With DFT (LDA), we obtain for the (10-10) surface of Sc3ZnGa3Ge2 [P-62m] (5.9 Å film) a density of states within about 0.2 eV of the Fermi energy of 0.409 states/eV per atom.

Calculations on the rhombohedral V4Cr (10-11) surface [R-3m] (thickness t = 3.4 Å) with DFT-PBEsol yield a density of states within about 0.2 eV of the Fermi energy of 1.318 states/eV per atom.

With DFT-PBEsol, we obtain for a (001)-oriented film of La3Pt2Cu4 (approximately 8 Å in thickness, {10-11}-oriented with respect to the parent hexagonal axes) a density of states within about 0.2 eV of the Fermi energy of 0.680 states/eV per atom.

With MGGAC, we obtain for tetragonal TiAuAl [I4mm] a density of states within about 0.2 eV of the Fermi energy of 0.492 states/eV per atom and a mean magnitude of the group velocity on the Fermi surface of 4.363 10⁵ m/s.

Calculations on the (111) surface of Mg3Ga [Pm-3m] (12.4 Å film) with DFT-r2SCAN (remark: doubtful) yield a density of states within about 0.2 eV of the Fermi energy of 0.372 states/eV per atom.

Calculations on the hexagonal La3Pt2NiSn3 (10-10) surface [P-62m] (thickness t = 6.6 Å) with DFT-HSE06 yield a density of states within about 0.2 eV of the Fermi energy of 0.624 states/eV per atom.

Calculations on the orthorhombic Ca2Al3 (100) surface [Fdd2] (thickness t = 5.1 Å) with TASK yield a density of states within about 0.2 eV of the Fermi energy of 0.384 states/eV per atom.

Calculations on the monoclinic Y3Cu4Zn2 (110) surface [C2/m] (thickness t = 11.6 Å) with BEEF-vdW yield a density of states within about 0.2 eV of the Fermi energy of 0.778 states/eV per atom.

Calculations on the orthorhombic MgSc3Zn (110) surface [Cmcm] (thickness t = 9.1 Å) with WC yield a density of states within about 0.2 eV of the Fermi energy of 1.346 states/eV per atom.

Calculations on the tetragonal V3W3N4 (110) surface [P4mm] (thickness t = 8.2 Å) with r2SCAN+SOC yield a density of states within about 0.2 eV of the Fermi energy of 0.640 states/eV per atom.

With DFT-PBEsol, we obtain for tetragonal Sr2CaAu2 [P4/mbm] a density of states within about 0.2 eV of the Fermi energy of 0.607 states/eV per atom, an arithmetic mean of the Voigt and Reuss shear moduli of 16.73 GPa, an aggregate Young's modulus Y (VRH) of 44.02 GPa, a C11 of 58.86 GPa, a C12 of 26.11 GPa and a C13 of 33.91 GPa.

Calculations on a (11-20)-oriented film of PtAu3 (slab thickness ca. 7 Å, Miller indices {110} in the underlying cubic lattice, Ni substitution at the outermost Au positions) with DFT-PBEsol yield a density of states within about 0.2 eV of the Fermi energy of 1.326 states/eV per atom, a near-EF spin polarization of -55.78 % and a maximum site-projected spin moment of 0.681 Bohr magnetons.

Calculations on the tetragonal YZr4Ru5 (101) surface [P4/mmm] (thickness t = 9.6 Å) with DFT-PBEsol yield a density of states within about 0.2 eV of the Fermi energy of 0.456 states/eV per atom.

With DFT-HSE06, we obtain for tetragonal CaCu2Zn2 [I4/mmm] a density of states within about 0.2 eV of the Fermi energy of 0.385 states/eV per atom.

With DFT-PBEsol, we obtain for hexagonal TiPdGe [P-6m2] a density of states within about 0.2 eV of the Fermi energy of 0.552 states/eV per atom and a mean magnitude of the group velocity on the Fermi surface of 3.490 10⁵ m/s.

With DFT-PBEsol, we obtain for the monoclinic MgAg8In2 (110) surface [C2/m] (thickness t = 8.1 Å) a density of states within about 0.2 eV of the Fermi energy of 0.313 states/eV per atom.

With DFT-HSE06, we obtain for a (10-10) film of Be2Re (about 11 Å thick, with Hf for the outermost Be) a density of states within about 0.2 eV of the Fermi energy of 0.381 states/eV per atom.

Calculations on SrPd2InSi [P4/nmm] with rev-vdW-DF2 yield a density of states within about 0.2 eV of the Fermi energy of 0.571 states/eV per atom.

With DFT-r2SCAN, we obtain for tetragonal TaMo3 [P4/nmm] a density of states within about 0.2 eV of the Fermi energy of 0.385 states/eV per atom.

With DFT-PBEsol, we obtain for the cubic CuPtSb (110) surface [F-43m] (thickness t = 6.4 Å) a density of states within about 0.2 eV of the Fermi energy of 0.380 states/eV per atom.

Calculations on a (100) film of LaNiCuSi2 (about 8 Å thick (on the ordered crystal's own axes), with Au for the outermost Cu) with HISS+SOC yield a density of states within about 0.2 eV of the Fermi energy of 0.393 states/eV per atom.

Calculations on the (110) surface of Sr4ZnIn3 [P4/mmm] (8.3 Å film) with DFT-r2SCAN (remark: doubtful) yield a density of states within about 0.2 eV of the Fermi energy of 0.793 states/eV per atom.

With DFT-r2SCAN, we obtain for the orthorhombic RuN2 (001) surface [Pnnm] (thickness t = 5.3 Å) a density of states within about 0.2 eV of the Fermi energy of 0.188 states/eV per atom.

With DFT-PBEsol, we obtain for the (110) surface of Ba2Zn [I4/mmm] (8.6 Å film) a density of states within about 0.2 eV of the Fermi energy of 1.073 states/eV per atom.

Calculations on the rock-salt NpTe (110) surface (thickness t = 6.5 Å) with r2SCAN+SOC yield a density of states within about 0.2 eV of the Fermi energy of 0.882 states/eV per atom, a maximum site-projected spin moment of 4.174 Bohr magnetons and a magnitude of the largest atomic orbital magnetic moment of 1.581 Bohr magnetons.

With DFT-r2SCAN, we obtain for the tetragonal SrNi2Si2 (101) surface [I4/mmm] (thickness t = 3.7 Å) (remark: doubtful) a density of states within about 0.2 eV of the Fermi energy of 0.589 states/eV per atom.

Calculations on rhombohedral Y5N [R-3m] with DFT-PBEsol yield a density of states within about 0.2 eV of the Fermi energy of 1.031 states/eV per atom, an arithmetic mean of the Voigt and Reuss shear moduli of 27.79 GPa, an aggregate Young's modulus Y (VRH) of 71.51 GPa, a C11 of 116.0 GPa, a C12 of 40.49 GPa and a C13 of 19.11 GPa.

Calculations on the cubic Au2Al (110) surface [Fm-3m] (thickness t = 17.0 Å) with rev-vdW-DF2 yield a density of states within about 0.2 eV of the Fermi energy of 0.359 states/eV per atom.

Calculations on the rhombohedral PtCu6 (10-11) surface [R-3m] (thickness t = 3.5 Å) with r2SCAN+D3(BJ) (remark: doubtful) yield a density of states within about 0.2 eV of the Fermi energy of 0.245 states/eV per atom.

With BEEF-vdW, we obtain for a (110)-oriented film of MgAg2Cu (roughly 11 Å in thickness, outermost Ag sites occupied by Cd) a density of states within about 0.2 eV of the Fermi energy of 0.364 states/eV per atom.

Calculations on a (100)-oriented film of MnPd2Ga (~8 Å thick ({110} of the parent tetragonal lattice), outermost Ga replaced by Al) with DFT-PBEsol (remark: doubtful) yield a density of states within about 0.2 eV of the Fermi energy of 0.574 states/eV per atom and a near-EF spin polarization of -7.82 %.

Calculations on orthorhombic Zr2TaGe6 [C222] with DFT-PBEsol yield a density of states within about 0.2 eV of the Fermi energy of 0.291 states/eV per atom, an arithmetic mean of the Voigt and Reuss shear moduli of 104.3 GPa, an aggregate Young's modulus Y (VRH) of 250.0 GPa, a Poisson's ratio (Hill) of 0.198, a longitudinal sound velocity vl (polycrystalline) of 5.643 km s⁻¹ and a polycrystalline transverse sound velocity of 3.462 km s⁻¹.